First-principles data

Crystal  Case  Theory  Si–F bond distance [Å]  Si–OH bond length [Å]
[SiF(OH)$_{3}$](aq)  tetrahedral, spin multiplicity 1  B3LYP-D4/C-PCM with no outer waters  1.612  1.620